First-principles data

Compound, Symmetry, Case, Functional, Bulk modulus B_0 [GPa], experiment
hexagonal MnCo, #187, -, DFT (r2SCAN), 303, -
trigonal BaPdSbO6, #149, -, DFT (PBEsol), 93, -
HfZr2O6, P-31m, -, MACE-MPA-0+D3(BJ) (machine-learned potential), 201, -
CsCl-type CsI, -, at p = 0.5 GPa, PET-OMAD-S (machine-learned potential), 15, "CsI (cubic, Pm-3m) at ambient pressure: bulk modulus 13 GPa (293 K, polycrystalline average calculated from single-crystal elastic data)"